DFT results

compound, space group, case, theory, WF [eV]
Rh3BSn(101) surface, P4/mbm, 10.2 Å thin film, HSE06, 4.37
TiNi2Al5(100) surface, I4/mmm, 5.9 Å thin film, LDA, 4.56